Computed values

With HSE, we obtain for tetragonal BeCN2 [I-42d] (+0.75% biaxial strain in the (001) plane) an electron effective mass m* of 0.85 m_0.

With GLLB-SC, we obtain for trigonal HgZn3S4 (mercury zinc sulfide) [P3m1] (+2% biaxial strain in the (0001) plane, other dimensions held) an electron effective mass m* of 0.16 m_0.

Calculations on monoclinic Ca4MgCdP2As2 [Cm] (+1% biaxial strain in the (001) plane) with GGA-PBEsol yield an electron effective mass m* of 0.35 m_0.

With rev-vdW-DF2, we obtain for rhombohedral C4Cl3CoO4Ge [R3] (at 2 GPa) an electron effective mass m* of 1.83 m_0.

Calculations on monoclinic Li2BaSnSTeSe2 [Cm] with r²SCAN yield an electron effective mass m* of 0.45 m_0.

Calculations on monoclinic Ir2SbAsS2 [P21] (+4.5% shear strain between [100] and [010]) with r²SCAN yield an electron effective mass m* of 0.45 m_0.

Calculations on cubic ScPb2TaO6 [Fm-3m] (at 12 GPa) with r²SCAN yield an electron effective mass m* of 0.28 m_0.

Calculations on trigonal InGa2Al3As6 (indium gallium aluminum arsenide) [P3m1] (+1.6% uniaxial strain along [11-20]) with r2SCAN+D3(BJ) yield an electron effective mass m* of 0.16 m_0.